Task: estimate the revTPSS result for intermetallic CaNi3In2 (P6/mmm) (remark: doubtful: it includes the strain energy of another functional's geometry).
Answer: formation energy from the elements -0.15 eV per atom